Computed values

PBEsol run on CuCr2S4 (Fd-3m), started as I41/amd (remark: doubtful: differences from other cells or methods may come from unequal k-meshes, smearings or other settings) finished: spin polarization P close to the Fermi level = 80.12 %
r2SCAN run on VRb₂Br₅ (I4mm), -2.4% strain applied along the [001] axis finished: spin polarization P close to the Fermi level = 100 %, largest single-site spin moment (m_max) = 1.969 μB, strain energy = 0.573 meV per atom, uniaxial normal stress (compression negative) = -0.199 GPa
PBEsol run on La2Ni3MnSi4 (P-4m2), on the lattice of La2Ni3MnGe4 (remark: doubtful) finished: spin polarization P close to the Fermi level = 22.42 %
PBEsol run on MnAu₃NaTe₄ (P4̄3m), cell parameters taken from NaAu₃TiTe₄ finished: spin polarization P close to the Fermi level = 61.44 %, largest single-site spin moment (m_max) = 3.379 μB